Simulation summary

orthorhombic Hf0.5Zr0.5O2(100) on amorphous SiO2, Zr atom (bonded to 1 F at 2.13 Å and 6 O at 2.13 to 2.34 Å; bonded to the added F; 1.6 Å into the orthorhombic Hf0.5Zr0.5O2 from the interface) at an O vacancy with added F (charge 0; spin moment 1 μB; 0.7 Å into the orthorhombic Hf0.5Zr0.5O2 from the interface) in a stack; HSE06 ΔSCF (remark: atoms' shifts narrowly missed their lab check; one small model of the interface; the alloy is an ordered stand-in; the mean of any spin-split line); core-level Zr 3d binding-energy shift (relative to the same atom without the defect): -1.51 eV
Hf$_{0.5}$Zr$_{0.5}$O$_{2}$ on SiO$_{2}$/Si(001), Zr atom (bonded to 6 O at 1.94 to 2.64 Å; 4.2 Å from the defect's centre; 4.7 Å into the amorphous Hf0.5Zr0.5O2 from the SiO2/Hf0.5Zr0.5O2 interface nearest the channel's upper face) at interstitial H (charge +1; 1.4 Å into the amorphous Hf0.5Zr0.5O2 from the SiO2/Hf0.5Zr0.5O2 interface nearest the channel's lower face) in a stack; HSE06 ΔSCF (remark: atoms' shifts narrowly missed their lab check; one small model of the interface; without the defect, a final state kept from drawing electrons into an empty level; a final state kept from drawing electrons into an empty level); core-level Zr 3d binding-energy shift (relative to the same atom without the defect): -0.22 eV
ZrSiO4 in I41/amd, vacancy of O next to interstitial H, charge +1, atom: Zr with 7 O at 2.04 to 2.28 Å and 1 H at 2.34 Å, 2.3 Å from the defect; PBEsol ΔSCF on r2SCAN geometries (remark: such values missed their lab check, which had only other elements; the H fills the vacancy); core-level Zr 3d binding-energy shift (relative to the perfect crystal): 0.43 eV
w-AlN, Al vacancy adjacent to a Zr substitutional on Al (VAl–ZrAl), charge -2, atom: Zr with 5 N at 1.93 to 2.48 Å, part of the defect; HSE06 ΔSCF on r2SCAN geometries (remark: such values missed their lab check, which had only other elements); core-level Zr 3d binding-energy shift (relative to Zr on Al's site at charge +1): -1.82 eV
amorphous ZrO2 on amorphous Al2O3, Zr atom (bonded to 7 O at 2.06 to 2.28 Å; 3.3 Å from the defect's centre; 4.9 Å into the amorphous ZrO2 from the other interface) at interstitial H (charge +1; 5.1 Å into the amorphous ZrO2 from the interface) in a stack; PBEsol ΔSCF on HSE06 geometries (remark: atoms' shifts narrowly missed their lab check; one small model of the interface; includes a wider rearrangement of the stack); core-level Zr 3d binding-energy shift (relative to the mean line inside the amorphous ZrO2 without the defect): -0.11 eV; initial-state part of the Zr 3d shift (relative to the mean line inside the amorphous ZrO2 without the defect): -0.10 eV; final-state (screening) part of the Zr 3d shift (relative to the mean line inside the amorphous ZrO2 without the defect): -0.01 eV
hexagonal La$_{2}$O$_{3}$ in P$\bar{3}$m1, trigonal, Zr substitutional on La adjacent to a Ge substitutional on La (ZrLa–GeLa), charge +2, atom: Zr with 6 O at 2.10 to 2.20 Å, part of the defect; PBEsol ΔSCF on r2SCAN geometries (remark: such values missed their lab check, which had only other elements); core-level Zr 3d binding-energy shift (relative to Zr on La's site at charge +1): 0.09 eV
HfZrO$_{4}$ in Pc, monoclinic, Ga substitutional on Hf adjacent to a C substitutional on O (GaHf–CO), polar orthorhombic phase, Hf and Zr in alternate (001) planes, charge +1, on the O site with 2 Hf at 2.12 to 2.24 Å and 2 Zr at 2.15 to 2.26 Å, atom: Zr with 6 O at 2.03 to 2.27 Å and 1 C at 2.36 Å, 2.3 Å from the defect; HSE06 ΔSCF on r2SCAN geometries (remark: such values missed their lab check, which had only other elements); core-level Zr 3d binding-energy shift (relative to the perfect crystal): -0.66 eV
O-enriched TiN(001)/monoclinic ZrO$_{2}$(010)/TiN(001) heterostructure (O excess of 5.5 nm⁻²), Zr atom (bonded to 7 O at 2.05 to 2.34 Å; 3.5 Å from the defect's centre; 3.2 Å into the monoclinic ZrO2(010) from the electrode's outer plane) at Y on Zr's site (2.9 Å into the monoclinic ZrO2(010) from the electrode's outer plane) in a stack; LAK ΔSCF on r2SCAN geometries (remark: atoms' shifts narrowly missed their lab check; one small model of the interface; without the defect, a final state screened by an electron from the metal, up to 1 eV under the poorly screened one; a final state screened by an electron from the metal, up to 1 eV under the poorly screened one); core-level Zr 3d binding-energy shift (relative to the same atom without the defect): -0.01 eV
monoclinic ZrO$_{2}$, O vacancy adjacent to a La substitutional on Zr (VO–LaZr), charge +1, on the O site with 3 Zr at 2.05 to 2.16 Å, atom: Zr with 6 O at 2.04 to 2.16 Å, 2.3 Å from the defect; HSE06 ΔSCF on r2SCAN geometries (remark: such values missed their lab check, which had only other elements); core-level Zr 3d binding-energy shift (relative to the perfect crystal): 0.40 eV
orthorhombic Hf$_{0.5}$Zr$_{0.5}$O$_{2}$(100)/amorphous Al$_{2}$O$_{3}$ stack, Zr atom (bonded to 6 O at 2.01 to 2.24 Å; 2.4 Å from the defect's centre; 1.5 Å into the orthorhombic Hf0.5Zr0.5O2 from the interface) at an O vacancy (charge +2; at the interface) in a stack; r2SCAN ΔSCF on HSE06 geometries (remark: atoms' shifts narrowly missed their lab check; one small model of the interface; the alloy is an ordered stand-in); core-level Zr 3d binding-energy shift (relative to the same atom without the defect): 0.14 eV
cubic Sc$_{2}$O$_{3}$ in Ia$\bar{3}$, cubic, Zr substitutional on Sc adjacent to a N substitutional on O (ZrSc–NO), charge 0, on the Sc site with 6 O at 2.08 to 2.16 Å, atom: Zr with 1 N at 2.02 Å and 5 O at 2.09 to 2.19 Å, part of the defect; HSE06 ΔSCF on r2SCAN geometries (remark: such values missed their lab check, which had only other elements); core-level Zr 3d binding-energy shift (relative to Zr on Sc's site at charge +1): -1.10 eV